wurtzite BeO alloyed with Zn at 16.7% of the cation sites, no applied stress, one SQS realization with cell contents Be40Zn8O48 by DFT-PBEsol (remark: not checked against measurements) -> a 2.784 Å, cell parameter c 4.516 Å
Si(100)-(2×1), with one Cl on each dimer atom, reaction Cl* + SiH3Me → H* + SiH2MeCl (SiH3Me = methylsilane), 1.18 nm² cell, gas at 10 Pa by transition-state theory on ωB97M-V//r2SCAN+rVV10 (remark: r2SCAN+rVV10 missed its lab check on sticking probabilities) -> Arrhenius Ea of the reaction from the adsorbed state at 250 °C 1.52 eV, log10 of the rate constant from the adsorbed state in s⁻¹ at 250 °C -3.8, common logarithm of the rate coefficient for the reverse process (per second) at 250 °C -2.7, log10 of the reactive sticking coefficient at 250 °C -17.2